{"formula": "amorphous InGaZnO4 (cooled at 270 K/ps)", "case": "O atom (bonded to 1 In, 1 Ga and 2 Zn; 3.85 Å from the defect) at interstitial H (charge -1; as H on metal; nearest metals Ga at 1.8 Å, Zn at 1.8 Å, Zn at 2.0 Å, Ga at 2.7 Å and In at 3.5 Å)", "xc": "LAK on r2SCAN geometries", "remark": "such values missed their lab check; a learned potential made the glass; usually not the lowest form at this charge", "quadrupole coupling C_Q of ¹⁷O [MHz]": -1.75}